| Crystal | Space group | System | Functional | Remark | Result |
|---|---|---|---|---|---|
| In4PtIrBa2 | Amm2, No. 38 | under uniaxial strain of +2% in the [010] direction | vdW-DF-C09 | - | N(E) within ~0.2 eV of E_F 0.415 states/eV per atom |
| Pd5Zr3 | P4/mmm, No. 123 | uniaxial strain ∥ [110]: +2.25%, transverse dimensions constant | DFT (PBEsol) | - | N(E) within ~0.2 eV of E_F 0.543 states/eV per atom; strain energy 7.089 meV/atom; uniaxial stress (tension positive) 5.782 GPa |
| In4AuP2 | C2/m, No. 12 | using the AuSn4P2 cell parameters | HSE06 hybrid DFT | - | N(E) within ~0.2 eV of E_F 0.315 states/eV per atom |
| AuSi4Sb2 | C2/m, No. 12 | -1% isotropic strain within the (001) plane | HSE06 hybrid DFT | - | N(E) within ~0.2 eV of E_F 0.221 states/eV per atom; strain energy 2.293 meV/atom; average in-plane stress (tensile positive) -1.757 GPa |
| HfNbSTe3 | P3m1, No. 156 | - | DFT-LDA | - | N(E) within ~0.2 eV of E_F 0.711 states/eV per atom |
| cobalt diselenide (CoSe2) | C2/m, No. 12 | under 9 GPa pressure | r2SCAN meta-GGA | - | N(E) within ~0.2 eV of E_F 0.259 states/eV per atom |
| AlFe7 | I4/mmm, No. 139 | - | r2SCAN meta-GGA | - | N(E) within ~0.2 eV of E_F 0.492 states/eV per atom; near-E_F spin polarization -32.62 %; largest on-site spin moment 2.698 μ_B |
| Ga2In | I4/mmm, No. 139 | +1% isotropic strain within the (001) plane | HSE06 hybrid DFT | - | N(E) within ~0.2 eV of E_F 0.378 states/eV per atom; average band velocity magnitude at E_F 14.59 10⁵ m/s |
| W3TiC2Ge2 | P3m1 | on the lattice of Nb3TiC2Ge2 | rMS-RPBEl | - | N(E) within ~0.2 eV of E_F 0.405 states/eV per atom |
| TaW2Ti4Cu2 | C2/m | on the lattice of TaW2Ti4Mo2 | DFT (PBEsol) | - | N(E) within ~0.2 eV of E_F 1.143 states/eV per atom |
| In5Pt2Zr | I4/mmm, No. 139 | - | rMS-RPBEl | - | N(E) within ~0.2 eV of E_F 0.276 states/eV per atom |
| LiAgSc2 | Cmcm, No. 63 | - | r2SCAN meta-GGA | - | N(E) within ~0.2 eV of E_F 0.955 states/eV per atom |
| Cd3Ag2Y2 | C2/m, No. 12 | using the Y2Ag2Al3 cell parameters | DFT-LDA | - | N(E) within ~0.2 eV of E_F 0.707 states/eV per atom |
| Co4TaSc3 | P4/mmm, No. 123 | +2% isotropic strain within the (001) plane | r2SCAN meta-GGA | - | N(E) within ~0.2 eV of E_F 0.930 states/eV per atom; strain energy 8.186 meV/atom; average in-plane stress (tensile positive) 4.184 GPa |
| PdTiGe | P-62m, No. 189 | under uniaxial strain of +1% in the [1-100] direction | MS-B86bl | - | N(E) within ~0.2 eV of E_F 0.467 states/eV per atom |
| Pd2Ti5 | I4/mmm, No. 139 | - | mBEEF | - | N(E) within ~0.2 eV of E_F 1.156 states/eV per atom |
| Co5Rh | P-62m, No. 189 | - | HSE06 hybrid DFT | doubtful: it relaxed to a cell whose proportions differ from the given one's by over 8% | N(E) within ~0.2 eV of E_F 0.439 states/eV per atom; near-E_F spin polarization -46.88 %; largest on-site spin moment 2.117 μ_B |
| IrRbCsCl4Br2 | I-4m2, No. 119 | biaxially strained by +3.6% in the (001) plane, cell otherwise fixed | DFT (PBEsol) | doubtful: the average over energy may be far from the value at the Fermi level itself, and can even change the other way | N(E) within ~0.2 eV of E_F 0.817 states/eV per atom |
| copper gallium telluride (CuGaTe2) | Pm, No. 6 | - | rev-vdW-DF2 | - | N(E) within ~0.2 eV of E_F 0.073 states/eV per atom |
| Ta2FeIr3 | Cmmm | on the lattice of V2FeIr3 | AM05 | - | N(E) within ~0.2 eV of E_F 0.480 states/eV per atom |
| Nb5Ag3 | Cmm2 | - | rMS-RPBEl | - | N(E) within ~0.2 eV of E_F 0.814 states/eV per atom |
| GaFe6Ge | P4/mmm, No. 123 | - | LDA (VWN) | - | N(E) within ~0.2 eV of E_F 0.582 states/eV per atom; near-E_F spin polarization -65.93 %; largest on-site spin moment 2.307 μ_B |
| Ga2CuFe | P4/mmm, No. 123 | - | DFT-LDA | doubtful: it relaxed to a cell whose proportions differ from the given one's by over 8% | N(E) within ~0.2 eV of E_F 0.643 states/eV per atom; average band velocity magnitude at E_F 3.808 10⁵ m/s; largest on-site spin moment 0.000 μ_B |
| A15 IrNb3 | - | biaxially strained by +2.4% in the (111) plane, cell otherwise fixed | HSE06 hybrid DFT | - | N(E) within ~0.2 eV of E_F 0.270 states/eV per atom |